## uncharged aqueous species [Zn(C5H7NO4)(H2O)3], trigonal bipyramidal, singlet, ligand bound by 1 amine N and 1 carboxyl O; ligand, in any protonation state: L-glutamate
B3LYP-D4/C-PCM with no outer waters results
bond length from Zn to the ligand's carboxyl O: 2.067 Å
bond length from Zn to the ligand's amine N: 2.071 Å
shortest bond length from Zn to water: 2.022 Å
longest bond length from Zn to water: 2.157 Å